First-principles data

Calculations on Co2Fe15Y2 (R-3m) with DFT (r2SCAN) yield a net magnetic moment of 2.20 μB per atom. With r2SCAN+U, we obtain for Rb4CaPu3O12 (Im-3m) a net magnetic moment of 0.30 μB per atom. Calculations on Mo2NaO8Yb (I-4) with DFT (r2SCAN) yield a net magnetic moment of 0.08 μB per atom. Calculations on F6InNiTl (P312) with r2SCAN+U yield a net magnetic moment of 0.22 μB per atom.